Simulation summary

Q: What does MACE-MPA-0 (machine-learned potential) give for the (110) surface of MnFeNi2 in Pmmm (6.0 Å film) (remark: not the ground state)?
A: The surface energy is 1.94 J/m2.

Task: estimate the DFT-PBEsol result for a (001)-oriented surface of B20 MnSi (slab thickness = 9.0 Å).
Answer: surface energy 2.45 J/m2

Q: What does DFT-PBEsol give for the (001) surface of NaLaO2 in I41/amd (8.5 Å film)?
A: The surface energy is 0.54 J/m2.

Task: estimate the DFT-PBE result for a (001)-oriented surface of Pd (slab thickness = 5.9 Å).
Answer: surface energy 1.57 J/m2
Experimentally, Pd (fcc, Fm-3m) has a mean surface energy of 2.1 J/m².